Relaxed structures from a DFT study of these cases:
- Pd in place of one W atom in the top plane of the W(110) surface
- Pd in place of one W atom 2.2 Å below the W(110) surface
- Pd in place of one W atom 4.4 Å below the W(110) surface

They can include metastable forms, forms that only their symmetry keeps from distorting, and reference structures, such as a clean host or a free molecule. Many lattices were held, and may come from another functional. Learned potentials proposed many of the starting structures, and made any amorphous part.

A slab (1 Pd and 47 W atoms), relaxed in rev-vdW-DF2 with the first 16 atoms held:
48
Lattice="7.7703 0 0 -2.5901 7.3259 0 0 0 24.7" pbc="T T F"
W 0 0 5.5
W 2.59 0.916 5.5
W 5.18 1.831 5.5
W 0 2.747 5.5
W 2.59 3.663 5.5
W 5.18 4.579 5.5
W 0 5.494 5.5
W 2.59 6.41 5.5
W 3.885 0 7.743
W 6.475 0.916 7.743
W 1.295 1.831 7.743
W 3.885 2.747 7.743
W -1.295 3.663 7.743
W 1.295 4.579 7.743
W 3.885 5.494 7.743
W -1.295 6.41 7.743
W 0 0 9.993
W 2.59 0.916 9.985
W 5.178 1.833 9.988
W 0 2.747 9.99
W 2.592 3.662 9.988
W 5.18 4.578 9.985
W 0 5.494 9.993
W 2.59 6.41 9.99
W 3.883 0 12.231
W 6.471 0.919 12.225
W 1.296 1.83 12.231
W 3.885 2.747 12.232
W -1.296 3.665 12.231
W 1.299 4.576 12.225
W 3.887 5.494 12.231
W -1.295 6.41 12.225
W 7.759 0.008 14.462
W 2.578 0.898 14.496
W 5.18 1.832 14.478
W 0 2.747 14.49
W 2.59 3.663 14.478
W 5.193 4.597 14.496
W 0.011 5.487 14.462
W 2.59 6.41 14.49
W 3.945 0.034 16.64
W 6.484 0.91 16.641
W 1.308 1.9 16.64
W 6.463 3.596 16.639
W 1.286 4.585 16.642
W 3.826 5.461 16.639
W 3.885 2.748 16.651
Pd -1.295 6.411 16.704

A slab (1 Pd and 47 W atoms), relaxed in rev-vdW-DF2 with the first 16 atoms held:
48
Lattice="7.7703 0 0 -2.5901 7.3259 0 0 0 24.7" pbc="T T F"
W 0 0 5.5
W 2.59 0.916 5.5
W 5.18 1.831 5.5
W 0 2.747 5.5
W 2.59 3.663 5.5
W 5.18 4.579 5.5
W 0 5.494 5.5
W 2.59 6.41 5.5
W 3.885 0 7.743
W 6.475 0.916 7.743
W 1.295 1.831 7.743
W 3.885 2.747 7.743
W -1.295 3.663 7.743
W 1.295 4.579 7.743
W 3.885 5.494 7.743
W -1.295 6.41 7.743
W 0 0.001 9.988
W 2.59 0.916 10.006
W 5.18 1.831 9.988
W 0.007 2.742 9.976
W 2.589 3.662 9.988
W 5.18 4.579 9.989
W 0.001 5.495 9.988
W 2.583 6.415 9.976
W 3.881 0.003 12.229
W 6.475 0.916 12.225
W 1.299 1.829 12.229
W 3.898 2.765 12.248
W -1.277 3.65 12.199
W 1.295 4.579 12.225
W 3.866 5.507 12.198
W -1.308 6.392 12.248
Pd 5.18 4.579 14.403
W 0.004 0.015 14.499
W 2.59 0.916 14.466
W 5.175 1.816 14.499
W -0.041 2.776 14.48
W 2.577 3.653 14.499
W 0.013 5.504 14.499
W 2.631 6.381 14.48
W 3.879 0.004 16.646
W 1.301 1.827 16.646
W 3.908 2.78 16.595
W -1.319 6.377 16.595
W 6.475 0.916 16.659
W -1.233 3.619 16.692
W 1.295 4.579 16.659
W 3.823 5.538 16.692

A slab (1 Pd and 47 W atoms), relaxed in rev-vdW-DF2 with the first 16 atoms held:
48
Lattice="7.7703 0 0 -2.5901 7.3259 0 0 0 24.7" pbc="T T F"
W 0 0 5.5
W 2.59 0.916 5.5
W 5.18 1.831 5.5
W 0 2.747 5.5
W 2.59 3.663 5.5
W 5.18 4.579 5.5
W 0 5.494 5.5
W 2.59 6.41 5.5
W 3.885 0 7.743
W 6.475 0.916 7.743
W 1.295 1.831 7.743
W 3.885 2.747 7.743
W -1.295 3.663 7.743
W 1.295 4.579 7.743
W 3.885 5.494 7.743
W -1.295 6.41 7.743
W 7.752 0.013 9.964
W 2.578 0.898 10.01
W 5.176 1.834 9.987
W 0 2.747 9.987
W 2.594 3.66 9.987
W 5.193 4.596 10.01
W 0.018 5.481 9.964
W 2.59 6.41 9.987
W 3.911 0.014 12.23
W 6.506 0.894 12.223
W 1.299 1.861 12.23
W 3.885 2.747 12.224
W 6.471 3.634 12.231
W 1.264 4.6 12.223
W 3.859 5.481 12.23
Pd -1.294 6.41 12.205
W 7.759 0.008 14.5
W 2.577 0.897 14.452
W 5.18 1.831 14.485
W 0 2.747 14.479
W 2.59 3.663 14.485
W 5.193 4.597 14.452
W 0.011 5.486 14.5
W 2.59 6.41 14.479
W 1.292 1.827 16.64
W 3.885 2.747 16.62
W -1.292 3.667 16.64
W 3.888 5.498 16.64
W 1.292 7.321 16.64
W 6.475 0.915 16.668
W 1.295 4.578 16.668
W -1.295 6.41 16.65
